Calculated properties

Calculations on La5Ge3 (P63/mcm) with optB88-vdW yield an enthalpy of formation of -0.72 eV atom⁻¹.